{"formula": "MoSi2", "sg": "I4/mmm", "case": "Mo on Si's site paired with one Si vacancy", "xc": "RPBE", "remark": "not checked against measurements; uses lower magnetic states in which it wasn't relaxed; may not be converged with the cell's size", "binding energy E_b for Si vacancy and Mo on Si's site (positive = bound) [eV]": 1.82}
{"formula": "O on N's site beside O on N's site in free-standing monolayer h-BN", "xc": "rev-vdW-DF2", "remark": "depends on the cell's size; not checked against measurements", "binding energy E_b for neutral pair from neutral constituents (positive = bound) [eV]": 2.04}